DFT results

Compound  Symmetry  Case  Theory  Remark  Result
tetragonal Cs₂GeBr₅I  I4mm  -  DFT-PBEsol  doubtful: the gap is so narrow that the bands may be inverted  hole conductivity effective mass (directional harmonic mean) 0.776 m₀
SrHOBr  C2/m  S substituting for O, 1 in 8  hybrid DFT (HSE06)  -  theoretical largest eigenvalue gap in the neighborhood of the Fermi level 5.002 eV; theoretical energy gap between occupied and unoccupied states 5.002 eV
trigonal ordered Nb₂Mn₃Si₀.₅Ge₀.₅  P-3m1  -  DFT-PBEsol  -  mean density of states in a window of roughly ±0.4 eV centred on E_F 1.067 states/eV per atom; spin polarization near the Fermi level 45.10 %; arithmetic mean of the Voigt and Reuss shear moduli 101.3 GPa; E_Hill 265.8 GPa; frequency of the highest optical mode at Γ in the computed cell 435.0 cm-1; largest on-site spin moment 1.010 μB
hexagonal CaAs  P-62m  (10-10)-oriented surface, 18.0 Å thick layer  DFT-PBEsol  -  mean density of states in a window of roughly ±0.2 eV centred on E_F 0.184 states/eV per atom
trigonal Sn₅InAu₃Ni₃  P3m1  Au_Ni⁰ defect (site 2 of 3), supercell size: 36 atoms  DFT (r2SCAN)  -  mean density of states in a window of roughly ±0.4 eV centred on E_F 0.407 states/eV per atom
cubic Sc₄C₃  I-43d  Bi_Sc defect, 1/16 substitution  hybrid DFT (HSE06)  -  theoretical largest eigenvalue gap in the neighborhood of the Fermi level 1.245 eV; theoretical energy gap between occupied and unoccupied states 1.245 eV
hexagonal IrB  P-6m2  (11-20)-oriented surface, 7.5 Å thick layer  DFT (r2SCAN)  -  mean density of states in a window of roughly ±0.2 eV centred on E_F 0.440 states/eV per atom
hexagonal Ni₃Co₃Fe  P6₃/m  -  DFT (r2SCAN)  -  heat of formation -0.07 eV/atom
trigonal InAgP₂Se₆  P-31c  atomically thin sheet, thickness of 2 layers  HISS  -  theoretical band gap E_g 2.13 eV
La4PdPt3Si4  C2  -  DFT-PBEsol  -  heat of formation -1.11 eV/atom
In3Ga3P2Sb3As  P1  -  MACE-MPA-0+D3(BJ) (machine-learned potential)  -  arithmetic mean of the Voigt and Reuss shear moduli 24.31 GPa; E_Hill 64.03 GPa; frequency of the highest optical mode at Γ in the computed cell 315.8 cm-1; mixing energy relative to In₃Ga₃P₂Sb₄ and In₃Ga₃P₂As₄ in the C222 structure 5.423 meV per atom; Hill-averaged Poisson ratio 0.317; calculated Vickers hardness (empirical relation) 3.671 GPa
antifluorite Li2S  Fm-3m  neutral S vacancy, 48-atom cell  GLLB-SC  -  theoretical energy gap between occupied and unoccupied states 3.202 eV
triclinic ordered LiAl₀.₅Ga₀.₅TeSe  P1  -  optB88-vdW  doubtful: it includes the strain energy of another functional's geometry  heat of formation -0.87 eV/atom
monoclinic Nb₂TaV₂C₅  C2/m  -  DFT-PBEsol  without LO-TO splitting  maximum zone-center phonon frequency (no LO-TO splitting) 752 cm-1
monoclinic Ga₁₀InAlP₈As₄  Cm  -  DFT-PBEsol  -  hole conductivity effective mass (directional harmonic mean) 0.169 m₀; mixing energy relative to InGa₅P₄As₂ and AlGa₅P₄As₂ in the P3m1 structure -1.740 meV per atom
ullmannite-type BiIrSe  -  (001)-oriented surface, 9.4 Å thick layer  r2SCAN+D3(BJ)-ATM  -  surface formation energy 1.15 J/m^2
trigonal TaHfN₂  P-3m1  (10-10)-oriented surface, 10.3 Å thick layer  DFT-PBEsol  -  vacuum work function 3.19 eV
monoclinic ZnCu₅Au₄  C2/m  -  HSEsol  -  mean density of states in a window of roughly ±0.2 eV centred on E_F 0.224 states/eV per atom
tetragonal IrHf₂  I4/mmm  -  MACE-MPA-0 (machine-learned potential)  -  lowest q = 0 optical phonon frequency ν_opt (minus sign if imaginary) 93.95 cm-1
monoclinic Mo₂Ti₄Si₅  C2/c  Ge_Si defect (next to 4 Mo, 3 Si and 3 Ti), 1/20 substitution  DFT (r2SCAN)  -  mean density of states in a window of roughly ±0.4 eV centred on E_F 0.455 states/eV per atom
half-Heusler TiPtGe  F-43m  Zr substituting for Pt, 1 in 8  hybrid DFT (HSE06)  doubtful: the k-mesh, or the interpolation on it, may be too coarse  theoretical energy gap between occupied and unoccupied states 0.113 eV
cubic ordered Zr₀.₂₅Ti₀.₇₅NiGe  P-43m  -  r2SCAN+rVV10  -  heat of formation -0.77 eV/atom
CoTeBr  C2/m  -  DFT (r2SCAN)  doubtful  hole conductivity effective mass (directional harmonic mean) 1.580 m₀
tetragonal Pd₅Fe₃  P4/mmm  (110)-oriented surface, 3.8 Å thick layer  DFT-PBEsol  -  theoretical band gap E_g 0.00 eV